Relaxed structures from a DFT study of the reaction RuOF4* → RuF4* + O* on Ru(0001) precovered with 23.6 B per nm²

They can include metastable forms and reference structures, such as a clean host or a free molecule. Learned potentials proposed many of the starting structures, and made any amorphous part.

A slab (B24Ru64), relaxed in rev-vdW-DF2 with the first 32 atoms held:
88
Lattice="10.8425 0 0 -5.4212 9.3898 0 0 0 25" pbc="T T F"
Ru 0 1.565 6
Ru 2.711 1.565 6
Ru 5.421 1.565 6
Ru 8.132 1.565 6
Ru -1.355 3.912 6
Ru 1.355 3.912 6
Ru 4.066 3.912 6
Ru 6.777 3.912 6
Ru -2.711 6.26 6
Ru 0 6.26 6
Ru 2.711 6.26 6
Ru 5.421 6.26 6
Ru -4.066 8.607 6
Ru -1.355 8.607 6
Ru 1.355 8.607 6
Ru 4.066 8.607 6
Ru 1.355 0.783 8.138
Ru 4.066 0.783 8.138
Ru 6.777 0.783 8.138
Ru 9.487 0.783 8.138
Ru 0 3.13 8.138
Ru 2.711 3.13 8.138
Ru 5.421 3.13 8.138
Ru 8.132 3.13 8.138
Ru -1.355 5.477 8.138
Ru 1.355 5.477 8.138
Ru 4.066 5.477 8.138
Ru 6.777 5.477 8.138
Ru -2.711 7.825 8.138
Ru 0 7.825 8.138
Ru 2.711 7.825 8.138
Ru 5.421 7.825 8.138
Ru 0.018 1.586 10.248
Ru 5.385 1.598 10.221
Ru 8.136 1.558 10.201
Ru -1.348 3.874 10.239
Ru 6.8 3.889 10.245
Ru -2.719 6.268 10.231
Ru -0.012 6.293 10.23
Ru 2.72 6.284 10.239
Ru 5.423 6.263 10.233
Ru -1.343 8.598 10.249
Ru 2.697 1.578 10.259
Ru 1.396 3.904 10.289
Ru 4.048 3.914 10.303
Ru -4.036 8.607 10.277
Ru 1.389 8.587 10.284
Ru 4.051 8.609 10.285
Ru 6.735 0.794 12.29
Ru -1.368 5.502 12.326
Ru 1.306 5.512 12.309
Ru 1.341 0.807 12.393
Ru 4.067 0.799 12.39
Ru 9.577 0.758 12.382
Ru 5.42 3.14 12.384
Ru 0.025 3.159 12.399
Ru 4.094 5.487 12.416
Ru 6.757 5.466 12.403
Ru 5.487 7.792 12.425
Ru 8.116 3.088 12.475
Ru 0 7.865 12.452
Ru -2.751 7.837 12.565
Ru 2.722 7.952 12.682
Ru 2.693 3.278 12.857
B 8.128 1.403 13.706
B 2.587 6.234 13.758
B -1.389 3.848 13.875
B 2.585 1.509 13.971
B -1.312 6.87 14.044
B 5.506 0.139 14.147
B -3.061 6.324 14.098
B -1.301 8.505 14.11
B 4.868 8.819 14.062
B 4.179 2.17 14.199
B 6.229 4.298 14.192
B 7.845 4.416 14.235
B 5.966 6.438 14.249
B 7.141 0.02 14.26
B 0.006 4.666 14.261
B 1.633 4.793 14.307
B -4.225 8.03 14.314
B -3.076 9.25 14.313
B 4.641 3.71 14.359
B 3.389 9.371 14.383
B 3.286 4.851 14.489
B -1.621 5.362 14.64
B 3.886 0.63 14.739
B 4.883 5.295 14.747
